r²SCAN predicts that a (11-20) slab of Ca4N2BrI (space group R-3m, rhombohedral) (3.7 Å film) has an electron affinity χ of 1.61 eV.

HSE06 predicts that a N_Se center (site 3 of 3) in a sheet of In8Te2Se3S3 (1 in 6) has a theoretical E_LUMO − E_HOMO of 1.100 eV, a net magnetic moment of the simulation cell (spin only) of 1 μ_B and a largest atomic spin magnetic moment of 0.672 μ_B.

r²SCAN predicts that an Al_Cu^{×} center (site 2 of 3) in Ti5Cu3Al2 (space group P3m1, trigonal) (40-atom cell) has a density of states within about 0.4 eV of the Fermi energy of 0.755 states/eV per atom.

r2SCAN+D3(BJ) gives AlGa5Te6 (space group Cm, monoclinic) an E_f of -0.42 eV/atom.

r²SCAN predicts that the (10-10) surface of Y3CoAl3Sn2 (space group P-62m) (12.4 Å film) has an electron work function of 3.47 eV.

rev-vdW-DF2 predicts that CuAgCl8 (space group C2, monoclinic) (remark: doubtful: two programs disagree under rev-vdW-DF2) has a volume of 27.1 A^3/atom.

r2SCAN+D3(BJ)-ATM predicts that a S_O center (next to 1 Hf and 2 V) in V4HfTiO10 (space group Amm2, orthorhombic) (1 in 30) (remark: doubtful: it includes the strain energy of another functional's geometry) has an energy of substitution of 3.74 eV.

LDA gives a (100) slab of BaZn2AsSb (space group P4/nmm, tetragonal) (7.3 Å film) a surface formation energy of 0.61 J/m².

r²SCAN gives the (100) surface of CaRh2Ge2 (space group P4/nmm) (8.4 Å film) a density of states within about 0.2 eV of the Fermi energy of 0.376 states/eV per atom.

r²SCAN predicts that a (11-20) slab of PdNi3 (space group R-3m, rhombohedral) (5.1 Å film) has an electron work function of 4.37 eV.

TM predicts that Ta2Co6B (space group Fm-3m, cubic) has a density of states within about 0.4 eV of the Fermi energy of 0.532 states/eV per atom and a largest atomic spin magnetic moment of 0.208 μ_B.

r²SCAN gives a Ni_Co^{×} center (site 1 of 3) in Co3PdNi3 (space group I4mm, tetragonal) (35-atom cell, from the pure elements) a defect formation enthalpy ΔH_f of 0.03 eV.

r²SCAN predicts that a (100) slab of SrRuIrSi2 (space group I-4m2, tetragonal) (6.2 Å film) has a surface formation energy of 1.88 J/m².

LDA gives a neutral S vacancy in GaSI (space group Pmn21) (36-atom cell, from the pure elements) (remark: doubtful: it includes the strain energy of another functional's geometry) a defect formation enthalpy ΔH_f of 2.89 eV.

r²SCAN predicts that a (100) slab of RbMgBi (space group P4/nmm, tetragonal) (9.9 Å film) has a surface formation energy of 0.39 J/m².

SOGGA gives Ni4Pt4Cu (space group I4/mmm, tetragonal) (remark: doubtful: it includes the strain energy of another functional's geometry) an E_f of -0.01 eV/atom.

r2SCAN+D3(BJ) gives ScSbS3 (space group P21/m) a VRH shear modulus G of 19.77 GPa, a VRH-averaged elastic modulus E of 50.26 GPa and a Poisson's ratio ν_H in the Hill approximation of 0.272.

r²SCAN gives a Hf_i^{×} center in strontium hafnium oxide (SrHfO3) (space group R-3, rhombohedral) (30-atom cell) a maximum displacement of a host atom from its unrelaxed position of 0.621 angstrom.

r²SCAN gives Ag4SnSiS2Te4 (space group Cm) (remark: doubtful: the gap is so narrow that the bands may be inverted) a m_e* of 0.13 m_0.

PBEsol predicts that EuZnSbF (space group P4/nmm, tetragonal) has a bulk modulus K of 54 GPa.

PBEsol predicts that a (11-20) slab of LaNi2Ga (space group R-3m, rhombohedral) (12.4 Å film) has a density of states within about 0.2 eV of the Fermi energy of 0.689 states/eV per atom.

SG4 gives a Pt_Ag center in Pd5Au4Ag2 (space group P-1, triclinic) (1 in 6) a density of states within about 0.4 eV of the Fermi energy of 0.878 states/eV per atom.

HSE06 gives a Pb_Al center (site 2 of 2) in InAl2B2As5 (space group Cm, monoclinic) (1 in 6) an energy of substitution of 2.88 eV.

HSE06 gives a Te_Se^{×} center in K2Li2SeTe (space group P4mm, tetragonal) (48-atom cell, from the pure elements) a defect formation enthalpy ΔH_f of 0.33 eV.